First-principles data

formula  system  method  remark  result
Pb(111) on FeSi-type CoSi(110)  -  r2SCAN+rVV10  -  interfacial work of separation 1.27 J/m²; adhesion work (no more than twice the surface energy of the metal) 0.93 J/m²; contact angle θ 0 degrees; separation between the metal and substrate slabs 1.85 angstrom
VB/InAlAs2(110) Schottky junction  -  r2SCAN with HSE06 band edges  this method failed its lab check  n-type Schottky barrier 0.57 eV; p-type Schottky barrier 0.79 eV
a-Dy0.8Mg0.2O1.4 gate dielectric on InP  -  r²SCAN  a learned potential made the glass; this method failed its lab check  gate dielectric density 7.581 g cm⁻³; ion-clamped dielectric constant of the insulator 3.740
Ta(110)/Si3Ge(112) [diamond structure (110)]  -  r2SCAN+rVV10 with HSE06 band edges  this method failed a lab check: a barrier's change between two metals on one substrate  n-type Schottky barrier 0.40 eV; p-type Schottky barrier 0.42 eV
La2SiO5(10-1)/BaO(100)  -  r2SCAN+rVV10  -  interfacial work of separation 0.66 J/m²; shortest distance across the interface 2.25 angstrom; interfacial dipole shift 1.51 eV
Nb4O5(101)/SrMg2As2(10-11)  -  r2SCAN+rVV10  -  shortest distance across the interface 1.97 angstrom; interfacial dipole shift 0.43 eV
trigonal SiO2(01-11)/Ta(100)  -  r2SCAN+rVV10  carriers leaked into the film; this method missed its lab check  film's through-thickness static dielectric constant κ 4.67
Ni2Ge(101)/BaMg2P2(0001)  -  r2SCAN+rVV10  -  shortest distance across the interface 2.23 angstrom; interfacial dipole shift 1.70 eV
AlRu/a-ZrO2 stack  -  r2SCAN with HSE06 band edges  a learned potential made the glass; doubtful  p-type Schottky barrier 3.987 eV
In_Ge substitutional impurity at the NiGe(212)∥Ge(001) interface  areal density 0.78 × 10¹⁴ cm⁻²  r²SCAN  the Fermi level reaches a band edge; an idealized interface; this method failed its lab check  ΔΦ_Bn (doped − undoped) 0.00 eV
PdGe on GaAs(001)  -  r2SCAN with HSE06 band edges  this method failed a lab check: a barrier's change between two contacts on one III–V crystal; this method failed a lab check: a barrier's change between two nitrides or other such compounds on Si or Ge  n-type Schottky barrier 0.67 eV; p-type Schottky barrier 0.55 eV
a-Ta2O5 gate dielectric on GaN(0001)  -  r2SCAN with dielectric-dependent hybrid r2SCAN band edges  a learned potential made the glass; doubtful; this method failed its lab check  hole injection barrier 0.90 eV